Calculated properties

Formula	Case	Functional	Remark	Work function [eV]
HfPbSe2Te2	two-dimensional structure	revPBE	doubtful	5.3
NbSSe	sheet, +2% biaxial strain in its plane	PW91	doubtful	6.0
NbS2Se2Ta	two-dimensional structure, uniaxial Δa/a0 = -1%, with a the shortest lattice vector	DFT-PBEsol	-	5.0
niobium ditelluride	two-dimensional structure	PBEsol+SOC	-	5.0
Cl2N2SbV	two-dimensional structure, ε_biax = +0.8% in plane	DFT-PBEsol	-	5.7
CoI2	sheet	DFT-PBEsol	-	4.5
WNI	sheet, on the lattice of WNBr	DFT (LDA)	doubtful	5.2
zirconium ditelluride	two-dimensional structure, uniaxial Δa/a0 = -0.5%, with a the shortest lattice vector	DFT-PBE	-	4.8
TiSnS2Se2	sheet, -1% biaxial strain in its plane	DFT-PBE	-	5.7
FeS	sheet, +0.75% uniaxial strain in its plane, at right angles to a shortest lattice vector	DFT (LDA)	-	5.1
TaMo2S5Se	sheet	DFT-PBE	doubtful	5.8
AlSe2TaTe2	two-dimensional structure, uniaxial Δa/a0 = +3%, with a the shortest lattice vector	DFT-PBE	doubtful	5.0